Computed values

The band of the N-H stretch of hydrogen-bonded NH bonded to two Si (the lower in wavenumber of 2 such; one mode per cell) at the reacting site before the step N-H* + N-Hf(NH2)3* → (N)2Hf(NH2)2* + NH3 (earlier: HfCl4 binds at N-H and loses Cl as HCl, then NH3 replaces the grafted group's Cl with NH2, releasing HCl (three times)) on β-Si₃N₄(0001) (NH₂: 6.0 nm⁻², NH: 6.0 nm⁻²) (1.5 nm² cell) was studied in r2SCAN+rVV10 (remark: such values missed their lab check in r2SCAN+rVV10), where its harmonic wavenumber equals 3126 cm-1 and its harmonic wavenumber with D in place of H equals 2288 cm-1.
Within r2SCAN+rVV10, a loss peak (mostly the umbrella of CH3 bonded to O) in the infrared difference spectrum (after less before, reacting groups only, field normal to the surface, 20 cm-1 line width) of the step OMe* + H* → MeOH (earlier: MeOH dissociates at a bond to H) on Mo(110) with no preadsorbed species (1.1 nm² cell) (remark: such values missed their lab check in r2SCAN+rVV10; the product may have lower forms) is found to have a harmonic wavenumber of 1443 cm-1.
The band of the bend of SiH bonded to three Si (2 modes per cell) at the reacting site after the step SiH3Cl(g) → SiH2Cl* + H* (at neighbouring atoms of two dimers in one row (bare Si and bare Ge)) on clean (2 × 1) Si(001) surface (2.4 nm² cell) was studied in PBEsol (remark: the product may have lower forms), where its harmonic wavenumber (intensity-weighted mean) equals 585 cm-1.
Within PBEsol at r2SCAN's lattice, As incorporated on the N sublattice adjacent to P incorporated on the N sublattice (AsN–PN) in wurtzite GaN (charge 0, C1 symmetry, local vibrational mode: the highest of 3, mainly a stretch of Ga-P, in a phonon gap) (remark: its lab check passed, but had no case like this) is found to have a harmonic wavenumber of 479 cm-1.